DFT results

- W3Mo2N5 [Cm], neutral B interstitial, 30-atom cell: LDA density of electronic states g(E) within roughly 0.4 eV on either side of the Fermi level 0.408 states/eV per atom